Formula; Symmetry; Method; Remark; Volume per atom [A^3/atom]
TbMn2Si2; I4/mmm, No. 139; PET-OMat-S (machine-learned potential); not the ground state; 16